Task: estimate the transition-state theory on ωB97M-V//PBE0-D3(BJ) result for the gas-phase reaction Ti(OtBu)4 + HF → TiF(OtBu)3 + tBuOH (remark: not checked against measurements; the reactants first form a complex; the barrier from the reactants' complex may be much higher).
Answer: log10 of the pseudo-first-order rate coefficient (s⁻¹) at 200 °C under 100 Pa of the co-reactant 4.1, log10 of the pseudo-first-order rate coefficient (s⁻¹) at 300 °C under 100 Pa of the co-reactant 3.7 and log10 of the pseudo-first-order rate coefficient (s⁻¹) at 400 °C under 100 Pa of the co-reactant 3.4

Task: estimate the transition-state theory on PBE0-D3(BJ) result for the gas-phase reaction SiMe3(NC4H8) + HF → SiMe3F + pyrrolidine (NC4H8: pyrrolidino) (remark: not checked against measurements; the barrier from the reactants' complex may be much higher).
Answer: log10 of the pseudo-first-order rate coefficient (s⁻¹) at 200 °C under 100 Pa of the co-reactant 1.0, log10 of the pseudo-first-order rate coefficient (s⁻¹) at 300 °C under 100 Pa of the co-reactant 1.2 and log10 of the pseudo-first-order rate coefficient (s⁻¹) at 400 °C under 100 Pa of the co-reactant 1.3

Task: estimate the transition-state theory on ωB97M(2)//PBE0-D3(BJ) result for the gas-phase reaction Sn(OEt)4 + NH3 → Sn(NH2)(OEt)3 + EtOH (remark: not checked against measurements; the saddle lies below the separated products; the barrier from the reactants' complex may be much higher).
Answer: log10 of the pseudo-first-order rate coefficient (s⁻¹) at 200 °C under 100 Pa of the co-reactant 0.5, log10 of the pseudo-first-order rate coefficient (s⁻¹) at 300 °C under 100 Pa of the co-reactant 0.8 and log10 of the pseudo-first-order rate coefficient (s⁻¹) at 400 °C under 100 Pa of the co-reactant 1.1

Task: estimate the transition-state theory on ωB97M(2)//PBE0-D3(BJ) result for the gas-phase reaction RhCp(C2H4)2 + H2 → RhH(C2H4)2 + CpH (remark: not checked against measurements; the saddle lies below the separated products; far from the other functionals; oxidative addition wasn't searched).
Answer: log10 of the pseudo-first-order rate coefficient (s⁻¹) at 200 °C under 100 Pa of the co-reactant -16.3, log10 of the pseudo-first-order rate coefficient (s⁻¹) at 300 °C under 100 Pa of the co-reactant -12.8 and log10 of the pseudo-first-order rate coefficient (s⁻¹) at 400 °C under 100 Pa of the co-reactant -10.4

Task: estimate the transition-state theory on CCSD(T)//PBE0-D3(BJ) result for the gas-phase reaction Zn(NEtMe)2 + H2O → Zn(NEtMe)(OH) + HNEtMe (remark: not checked against measurements; the saddle lies below the separated products; the reactants first form a complex; the barrier from the reactants' complex may be much higher).
Answer: log10 of the pseudo-first-order rate coefficient (s⁻¹) at 200 °C under 100 Pa of the co-reactant 5.1, log10 of the pseudo-first-order rate coefficient (s⁻¹) at 300 °C under 100 Pa of the co-reactant 4.6 and log10 of the pseudo-first-order rate coefficient (s⁻¹) at 400 °C under 100 Pa of the co-reactant 4.3

Task: estimate the transition-state theory on ωB97M-V//PBE0-D3(BJ) result for the gas-phase reaction Ta(NEtMe)5 + H2S → Ta(NEtMe)4(SH) + HNEtMe (remark: not checked against measurements; the barrier from the reactants' complex may be much higher).
Answer: log10 of the pseudo-first-order rate coefficient (s⁻¹) at 200 °C under 100 Pa of the co-reactant -1.7, log10 of the pseudo-first-order rate coefficient (s⁻¹) at 300 °C under 100 Pa of the co-reactant -1.1 and log10 of the pseudo-first-order rate coefficient (s⁻¹) at 400 °C under 100 Pa of the co-reactant -0.7

Q: What does transition-state theory on CCSD(T)//PBE0-D3(BJ) give for the gas-phase reaction RhCp(cod) + H2 → RhH(cod) + CpH (cod: 1,5-cyclooctadiene) (remark: not checked against measurements; the saddle lies below the separated products; oxidative addition wasn't searched)?
A: The log10 of the pseudo-first-order rate coefficient (s⁻¹) at 200 °C under 100 Pa of the co-reactant is -14.6, the log10 of the pseudo-first-order rate coefficient (s⁻¹) at 300 °C under 100 Pa of the co-reactant is -11.4 and the log10 of the pseudo-first-order rate coefficient (s⁻¹) at 400 °C under 100 Pa of the co-reactant is -9.2.

Q: What does transition-state theory on PBE0-D3(BJ) give for the gas-phase reaction GaMe2(OiPr) + NH3 → GaMe2(NH2) + iPrOH (remark: not checked against measurements; the saddle lies below the separated products; the reactants first form a complex; the barrier from the reactants' complex may be much higher)?
A: The log10 of the pseudo-first-order rate coefficient (s⁻¹) at 200 °C under 100 Pa of the co-reactant is 4.3, the log10 of the pseudo-first-order rate coefficient (s⁻¹) at 300 °C under 100 Pa of the co-reactant is 3.9 and the log10 of the pseudo-first-order rate coefficient (s⁻¹) at 400 °C under 100 Pa of the co-reactant is 3.6.

Q: What does transition-state theory on ωB97M-V//PBE0-D3(BJ) give for the gas-phase reaction GaMe2(OiPr) + H2O → GaMe(OH)(OiPr) + CH4 (remark: not checked against measurements; the barrier from the reactants' complex may be much higher)?
A: The log10 of the pseudo-first-order rate coefficient (s⁻¹) at 200 °C under 100 Pa of the co-reactant is -5.3, the log10 of the pseudo-first-order rate coefficient (s⁻¹) at 300 °C under 100 Pa of the co-reactant is -4.0 and the log10 of the pseudo-first-order rate coefficient (s⁻¹) at 400 °C under 100 Pa of the co-reactant is -3.0.

Task: estimate the transition-state theory on PBE0-D3(BJ) result for the gas-phase reaction SiMe3(NHSiMe3) + H2O → SiMe3(OH) + SiMe3(NH2) (remark: not checked against measurements; the barrier from the reactants' complex may be much higher).
Answer: log10 of the pseudo-first-order rate coefficient (s⁻¹) at 200 °C under 100 Pa of the co-reactant -10.2, log10 of the pseudo-first-order rate coefficient (s⁻¹) at 300 °C under 100 Pa of the co-reactant -8.1 and log10 of the pseudo-first-order rate coefficient (s⁻¹) at 400 °C under 100 Pa of the co-reactant -6.7

Q: What does transition-state theory on ωB97M(2)//PBE0-D3(BJ) give for the gas-phase reaction ZrI4 + H2S → ZrI3(SH) + HI (remark: not checked against measurements; the barrier from the reactants' complex may be much higher)?
A: The log10 of the pseudo-first-order rate coefficient (s⁻¹) at 200 °C under 100 Pa of the co-reactant is -4.9, the log10 of the pseudo-first-order rate coefficient (s⁻¹) at 300 °C under 100 Pa of the co-reactant is -3.5 and the log10 of the pseudo-first-order rate coefficient (s⁻¹) at 400 °C under 100 Pa of the co-reactant is -2.4.

Task: estimate the transition-state theory on CCSD(T)//PBE0-D3(BJ) result for the gas-phase reaction Co(MeCp)(cod) + NH3 → Co(NH2)(cod) + MeCpH (cod: 1,5-cyclooctadiene) (remark: not checked against measurements; the saddle lies below the separated products; a ground state's spin is unsure; the products need a change of spin; the barrier from the reactants' complex may be much higher).
Answer: log10 of the pseudo-first-order rate coefficient (s⁻¹) at 200 °C under 100 Pa of the co-reactant -22.4, log10 of the pseudo-first-order rate coefficient (s⁻¹) at 300 °C under 100 Pa of the co-reactant -18.0 and log10 of the pseudo-first-order rate coefficient (s⁻¹) at 400 °C under 100 Pa of the co-reactant -14.9